Formula, Space group, Theory, Remark, Result, measured
La2NHTe, I-4m2, r2SCAN, -, ΔHf -1.59 eV atom⁻¹, -
RbLa9Ir4O24, I4/m, r2SCAN, -, EFG Vzz (Rb) -5.60 ×10²¹ V/m²; EFG asymmetry parameter η at the Rb site 0.00; absolute value of the nuclear quadrupole coupling constant of rubidium 18.1 MHz; highest-frequency Rb NQR line 9.03 MHz, -
silver indium tin sulfide AgInSnS4, "Imma, No. 74", r2SCAN, -, B/G ratio 2.94; speed of longitudinal sound waves 4.56 km s⁻¹; transverse sound velocity 2.21 km s⁻¹; mean acoustic wave velocity 2.48 km s⁻¹; Debye characteristic temperature 261 K; minimum phonon thermal conductivity 0.62 W/(m K), -
CeRhSb, F-43m, r2SCAN, -, VB1–VB2 splitting 0.00 eV, -
V-W-Cr compound VW3Cr4, "P4/mmm, No. 123", r2SCAN, -, free-carrier plasma frequency 5.04 eV; square root of the mean-square Fermi velocity 6.26 ×10⁵ m/s; ρ0 × λ 13.4 ×10⁻¹⁶ Ω m²; minimum plasma energy ħω_p 4.69 eV; ħω_p (max) 5.20 eV; ρ × λ (best axis) 12.4 ×10⁻¹⁶ Ω m², -
U-Os-Al compound U2OsAl3, "P63/mmc, No. 194", r2SCAN, -, free-carrier plasma frequency 2.52 eV; square root of the mean-square Fermi velocity 2.37 ×10⁵ m/s; ρ0 × λ 24.1 ×10⁻¹⁶ Ω m²; minimum plasma energy ħω_p 2.52 eV; ħω_p (max) 2.53 eV; ρ × λ (best axis) 18.1 ×10⁻¹⁶ Ω m², -
cobalt boride CoB, "I41/amd, No. 141", r2SCAN, "metallic, and in good metals electrons carry most of the heat", electronic thermal conductivity from the Wiedemann–Franz law at 300 K 15 W/(m K); B/G ratio 1.90; speed of longitudinal sound waves 8.35 km s⁻¹; transverse sound velocity 4.64 km s⁻¹; mean acoustic wave velocity 5.17 km s⁻¹; Debye characteristic temperature 780 K; minimum phonon thermal conductivity 2.5 W/(m K), "CoB (Pnma): Debye temperature 696 K (calorimetric, low-temperature specific heat)"
Ag2ZnIn, P4/mmm, r2SCAN, -, real part of the relative permittivity at 633 nm -27; ε″(633 nm) 26, -